DFT results

Crystal & Space group & Case & Method & Remark & Result \\
\hline
In2O3 in the amorphous phase & - & O atom (bonded to 4 In; 2.97 Å from the defect) at interstitial H (charge -1; as a hydroxyl; nearest metals In at 2.3 Å, In at 2.7 Å, In at 2.7 Å, In at 2.8 Å and In at 3.1 Å) & LAK on r2SCAN geometries & such values missed their lab check; a learned potential made the glass; it may ionize in a larger cell; metals trap two of the electrons, and in HSE06 such forms are almost never as stable as charge +1; includes a lasting rearrangement of the glass & quadrupole coupling C_Q of ¹⁷O -1.27 MHz \\
S substituting for Cu at the Σ5 (310)[001] symmetric tilt grain boundary in θ-CuAl2 & - & 1.1 solute atoms per nm² & DFT-PBEsol & not checked against measurements; may include another fault beside the boundary & segregation energy from the same sort of site in bulk CuAl2 (negative if bound) (most stable site) -0.95 eV \\
GaN(0001), with OH on three in four of the top Ga atoms and H2O on the rest & - & reaction O-H* + AlMe3 → O-AlMe2* + CH4 (first ligand exchange), periodic surface cell, 1.05 nm² & ωB97M-V//r2SCAN+rVV10 & not checked against measurements; other bonds change too; the polar slab has an unscreened field & adsorption energy before reaction (negative if bound) -1.29 eV \\
a-InGaO (In:Ga = 1:2) & - & O atom (bonded to 1 In and 2 Ga at 1.83 to 2.16 Å), pristine structure from quench run 8 & HSE06 on r2SCAN geometries & such values missed their lab check; a learned potential made the glass & quadrupole coupling C_Q of ¹⁷O 5.25 MHz \\
amorphous In-Ga-Zn oxide (In:Ga:Zn = 10:1:1) & - & In atom (neighbours O at 2.15, 2.17, 2.22 and 2.43 Å; H at 1.73 Å; nearest metal Ga at 3.17 Å; 1.73 Å from the defect) at an O vacancy holding two H (charge 0; as two H on metals; the missing O was bonded to 3 In and 1 Ga; nearest metals Ga at 1.8 Å, In at 2.3 Å, In at 2.4 Å, In at 2.5 Å and In at 3.6 Å) & LAK ΔSCF on r2SCAN geometries & not checked against measurements; a learned potential made the glass; includes a lasting rearrangement of the glass & core-level In 3d binding-energy shift (relative to its element's mean in the defect-free film) 0.38 eV \\
amorphous indium gallium zinc oxide with an atomic ratio of In:Ga:Zn = 1:4:1 & - & O atom (bonded to 3 Ga at 1.83 to 1.99 Å), pristine structure from quench run 7 & HSE06 on r2SCAN geometries & such values missed their lab check; a learned potential made the glass & quadrupole coupling C_Q of ¹⁷O -4.94 MHz \\
hydroxylated monoclinic HfO2(-111) with 2.3 singly coordinated and 2.3 bridging OH per nm², after OH-for-Cl exchange at 3.1 per nm² & - & one impact of a neutral 50 eV Ar atom, normal incidence (θ = 0°), target point 0.1 Å from the highest Hf atom, passing 1.87 Å from O at top level and 0.10 Å from Hf 1.0 Å beneath the top, slab held at 0 K, depth below the uppermost host atom (negative values above it) & r2SCAN molecular dynamics & the pseudopotentials make the closest collision's repulsion too high; the total energy wasn't well conserved; one trajectory, not a mean & gain in potential energy (at 416.9 fs) 12.40 eV \\
bare zinc-blende ZnS(110) & - & surface Zn atom (bonded to 2 S, and to 2 Cl of the adsorbate; 0.3 Å below the adsorbate-free surface's top heavy atom) beside reacted SiCl4 (split into Cl3Si (on S and Zn) and Cl (on Zn)), coverage 0.82 per nm² & r2SCAN ΔSCF on r2SCAN+rVV10 geometries & its lab check passed, but had no case like this; other products may be lower & core-level Zn 2p3/2 binding-energy shift (relative to the substrate's own line) 0.49 eV; initial-state part of the Zn 2p3/2 shift (relative to the substrate's own line) 0.09 eV; final-state (screening) part of the Zn 2p3/2 shift (relative to the substrate's own line) 0.40 eV \\
zinc-blende AlAs & F-43m & Si on Al's site next to Si on Al's site, charge 0 & DFT-r2SCAN & - & Bader charge of Al (mean over 2 atoms 4.4 Å from the defect's centre) 1.99 e; Bader charge of Al (one atom 4.9 Å from the defect's centre) 1.99 e; Bader charge of As (one atom 5.0 Å from the defect's centre) -1.99 e; Bader charge of As (one atom 5.3 Å from the defect's centre) -1.68 e; Bader charge of As (mean over 2 atoms 5.5 Å from the defect's centre) -1.98 e \\
MoO2Cl2 on the AlN(0001) surface with 3/4 ML OH and 1/4 ML H2O on the top Al atoms & - & 1.00 intact molecules per nm² & r2SCAN+rVV10 & not checked against measurements; the slab has an unscreened polarization field; the surface is metastable, as it has a lower form & adsorption energy (negative if bound) -0.95 eV \\
a-GaZnO (Ga:Zn = 1:1) & - & Ga atom (bonded to 5 O; 3.69 Å from the defect) at an O vacancy (charge 0; the missing O was bonded to 2 Ga and 1 Zn; nearest metals Zn at 1.5 Å, Ga at 1.6 Å, Ga at 2.5 Å, Zn at 3.0 Å and Ga at 3.3 Å) & DFT-r2SCAN & such values missed their lab check; a learned potential made the glass & quadrupole coupling C_Q of ⁷¹Ga -21.2 MHz; field-gradient asymmetry η 0.58 \\
H/Si(100)-(2×1) with one H at each end of every dimer & - & reaction Si-H* + Al(OiPr)3 → Si-Al(OiPr)2* + iPrOH (ligand exchange on a hydrogen-ended surface), slab area 1.18 nm² per cell & r2SCAN+rVV10 & crowded by its periodic images & H-O distance at the transition state (a bond that the reaction forms) 1.31 Å; Al-Si distance at the transition state (a bond that the reaction forms) 2.67 Å; Si-H distance at the transition state (a bond that the reaction breaks) 1.83 Å; Al-O distance at the transition state (a bond that the reaction breaks) 1.79 Å; lower bound on the transition state's imaginary frequency 1134 cm-1 \\
bulkward diffusion of O at ε-TaN(10-11) (N termination) & - & O areal density 1.2 nm⁻², from the energetically preferred site in the top 2.15 Å to that 2.15–4.3 Å below the surface & BEEF-vdW on rescaled rev-vdW-DF2 geometries & not checked against measurements; metastable, as a structure with a displaced host atom lies lower; a lower minimum on the outer side makes the barrier from there higher; the saddle leads to a state with a displaced host atom; not the effective barrier, as the route passes a lower minimum that would trap the atom & energy of the saddle point relative to the starting site (without zero-point energy) 1.04 eV \\
Si-O scission by HF2⁻(aq) in SiF3-OGa(OH)2(H2O) (Ga silicate cluster) & - & associative pathway, 3 additional explicit waters, etchant concentration 1 mol/L & ωB97M-V/C-PCM//B3LYP-D4 & this method missed its lab check; the metal has fewer neighbors than in many solids, so may react far more easily than its film; the metal may hold too few waters; forms with a further bridge, which can be much lower, were left out & Gibbs energy barrier at 25 °C (largest rise from the reactants or any minimum reached first) 48.8 kJ/mol; log10 of the Eyring rate per bond in s⁻¹ (25 °C, 1 mol/L of etchant) 4.2 \\
missing O atom with N added, near the boundary of amorphous HfO2 on amorphous InGa3Zn2O8 & - & within non-crystalline HfO2, 2.0 Å from interface no. 1 & DFT-HSE06 & one site in one model; shallow levels aren't counted; the defect moves or rebonds away from this site; includes a wider rearrangement of the stack; a more oxidized form may be more stable & stable charge with the Fermi level at the VBM of amorphous InGa3Zn2O8 5 e \\
bilayer of MoSiGeN4 (N-Ge-N-Mo-N-Si-N from the bottom) on MoSi2N4 in AbBcBbA CaAbAaC stacking & - & stacking listed bottom to top, anions in uppercase, layers strained to a common in-plane lattice constant & optB86b-vdW & not checked against measurements & valence band maximum relative to the vacuum above -4.975 eV; conduction band minimum relative to the vacuum above -3.899 eV \\
bare MgO(100) & - & surface Mg atom (bonded to 5 O, and to Cl of the adsorbate; 0.1 Å above the adsorbate-free surface's top heavy atom) beside the adsorbed product of the step TiCl4 → TiCl3* + Cl*, coverage 0.71 per nm² & r2SCAN ΔSCF on r2SCAN+rVV10 geometries & its lab check passed, but had no case like this; the product may have lower forms & core-level Mg 2p3/2 binding-energy shift (relative to the substrate's own line) 0.80 eV; initial-state part of the Mg 2p3/2 shift (relative to the substrate's own line) 0.64 eV; final-state (screening) part of the Mg 2p3/2 shift (relative to the substrate's own line) 0.16 eV \\
Br-adsorbed InP(110) (θ = 10.9 Br/nm², initially adsorbate-free surface) & - & reaction HBr(g) → Br(surface) + 1/2 H2(g), 1.47 nm^2 surface supercell & RPBE//r2SCAN+rVV10 & r2SCAN+rVV10 missed its lab check on metals; a rebuilt layer, which a real surface needn't reach & mean reaction energy (from zero up to this coverage) -0.52 eV \\
bare Pt(111) & - & C atom (bonded to O and 2 C, and to Pt of the surface) of intact adsorbed acetylacetone (enol), coverage 0.94 per nm² & r2SCAN ΔSCF on r2SCAN+rVV10 geometries & its lab check passed, but had no case like this & core-level C 1s binding energy (from the Fermi level, calibrated to one measured line) 285.31 eV \\
outward diffusive transport of sulfur at the stepped (211)-oriented Ir surface & - & S coverage 1.4 nm⁻², lowest-energy subsurface site (depth ≤ 2.15 Å) → lowest-energy adsorption site & RPBE + harmonic transition-state theory on rescaled rev-vdW-DF2 geometries and vibrations & not checked against measurements; a host atom moved far off its site; the saddle leads to a state with a displaced host atom & log10 of the rate constant in s⁻¹ (200 °C) 11.6; log10 of the rate constant in s⁻¹ (300 °C) 11.9; log10 of the rate constant in s⁻¹ (400 °C) 12.1 \\
zinc-blende ZnSe & F-43m & selenium–zinc divacancy (Vac_Se–Vac_Zn), q = -2 & DFT-r2SCAN & such values missed their lab check, which had only other elements & initial-state Zn 2p binding-energy shift from the perfect crystal (mean over 3 atoms 2.6 Å from the defect's centre) -0.45 eV; initial-state Se 3d binding-energy shift from the perfect crystal (mean over 3 atoms 2.9 Å from the defect's centre) -1.37 eV; initial-state Se 3d binding-energy shift from the perfect crystal (mean over 6 atoms 4.0 Å from the defect's centre) -0.63 eV; initial-state Zn 2p binding-energy shift from the perfect crystal (mean over 5 atoms 4.1 Å from the defect's centre) -0.80 eV \\
a-InZnO (In:Zn = 5:1) & - & O atom (bonded to 4 In; 3.26 Å from the defect) at interstitial H (charge -1; as a hydroxyl; nearest metals In at 2.6 Å, In at 2.8 Å, In at 2.8 Å, In at 2.8 Å and In at 2.8 Å) & DFT-r2SCAN & not checked against measurements; a learned potential made the glass; it may ionize in a larger cell; metals trap two of the electrons, and in HSE06 such forms are almost never as stable as charge +1; includes a lasting rearrangement of the glass; without the cell's charged background, about 0.2 eV higher per unit of positive charge; with the core hole its sign may differ & initial-state O 1s binding-energy shift (relative to its element's mean in the defect-free film) 0.37 eV; initial-state O 1s binding-energy shift (relative to the same atom without the defect) 0.12 eV \\
cubic Sc2O3 & Ia-3 & Mg on Sc's site next to N on O's site, in its lowest form at each charge & DFT-HSE06 & the supercell may bias an open shell's anisotropy; not checked against measurements & transition level above the valence band top at a hydrostatic volume change of -1.5% (+2/+1) 2.089 eV; transition level above the valence band top at a hydrostatic volume change of +1.5% (+2/+1) 2.223 eV; transition level above the valence band top at +2% biaxial strain in the (001) plane in the most favourable orientation (+2/+1) 2.146 eV; transition level above the valence band top at -1% strain under uniaxial stress along [110] in the most favourable orientation (+2/+1) 2.104 eV; transition level above the valence band top at +1% strain under uniaxial stress along [110] in the most favourable orientation (+2/+1) 2.151 eV \\
rutile titanium dioxide & P42/mnm & Os incorporated on the Ti sublattice (Os_Ti), charge +1, spin 3/2, about D2h symmetry, nucleus: O with 3 Ti at 1.95 to 1.96 Å, 4.08 Å from the atom with the most spin, mean of 8 alike & PBEsol on HSE06 geometries & - & isotropic ¹⁷O hyperfine coupling a -0.14 MHz; axial ¹⁷O hyperfine coupling b (A∥ = a + 2b) -0.26 MHz; quadrupole coupling eQVzz/h of ¹⁷O 0.97 MHz; net spin on the atom (in its Voronoi cell) 0.004 electrons \\
layered hexagonal AlN with Hf donors on 6.25% of the cation sublattice and compensating metal-site vacancies on 2.08% of it, flat layers imposed & - & pinned to the wurtzite polymorph's (0001) surface mesh, biaxial in-plane strain of 0%, cation disorder from a single Al44Hf3N48 SQS & DFT (LDA) & the same calculation in HSE06 missed its lab check & calculated band gap (counting any defect levels) 2.61 eV \\
the reaction Si3H8* → SiH3SiH2* + SiH3* on Co/Si-terminated CoSi(100) precovered with 3.4 CO per nm² & - & 1.17 nm² cell & harmonic transition-state theory on RPBE//rev-vdW-DF2 & the barrier may be too low, as DFT didn't follow the whole path & log10 of the backward rate constant in s⁻¹ (300 °C, per site at unit coverages) -4.2; log10 of the reaction probability per collision from the gas (300 °C, if the layer doesn't block it) -3.1 \\
amorphous indium gallium zinc oxide with an atomic ratio of In:Ga:Zn = 5:1:6 & - & In atom (bonded to 5 O; 2.88 Å from the defect) at an O vacancy holding two H (charge +2; as one H on metal and a hydroxyl; the missing O was bonded to 1 In and 2 Zn; nearest metals Zn at 1.9 Å, Zn at 2.0 Å, In at 2.2 Å, Zn at 2.7 Å and Zn at 3.1 Å) & DFT-r2SCAN & such values missed their lab check, which had only other elements; a learned potential made the glass & quadrupole coupling C_Q of ¹¹⁵In 283 MHz; field-gradient asymmetry η 0.26 \\
zinc-blende SiGe & F-43m & S on Si's site, an ordered alloy, charge +1, spin 1/2, about Td symmetry, nucleus: Si with 4 Ge at 2.40 to 2.41 Å, 5.97 Å from the atom with the most spin, mean of 12 alike & DD-PBE0 on HSE06 geometries & the isotropic part lacks core polarization & isotropic ²⁹Si hyperfine coupling a -13.3 MHz; axial ²⁹Si hyperfine coupling b (A∥ = a + 2b) -0.64 MHz \\
pre-reaction complex of the gas-phase protolysis Ga(CH3O)2(CH3) + CH3OH → Ga(CH3O)3 + CH4 & - & singlet spin state & PW6B95-D3(BJ)//ωB97X-D3(BJ) & not checked against measurements & enthalpy at 298 K relative to the separated reactants -60.8 kJ/mol \\
MgZn7Se8 & F-43m & In on Zn's site, an ordered alloy, on the 4b site with 4 Se neighbours at a mean 2.47 Å, with the pure elements as reservoirs & r2SCAN with HSE06 band edges & not checked against measurements & formation energy with Fermi level in mid gap 0.34 eV; most stable charge with Fermi level in mid gap 1 e \\
Ru(Me-amd) adsorbed on Ru(10-15) precovered with 13.3 O per nm² & - & 1.35 nm² cell, Me-amd: N,N'-dimethylacetamidinate & RPBE//rev-vdW-DF2 & the same calculation in rev-vdW-DF2 missed its lab check on clean surfaces; the layer rearranges into a higher form than its reference, and a lower one may exist; the search may have missed a lower arrangement of the layer & formation energy (against Ru(s), CH4(g), NH3(g) and H2(g)) 6.52 eV \\
dissociation of adsorbed SiHBr2 into adsorbed SiHBr and Br on Mo/Si-terminated tetragonal MoSi2(110) & - & - & r2SCAN+rVV10//rev-vdW-DF2 & the same calculation in rev-vdW-DF2 missed its lab check; the saddle has no imaginary mode on a rigid slab; the saddle is mainly another motion than the bond's breaking & activation barrier from the adsorbed reactant 0.28 eV \\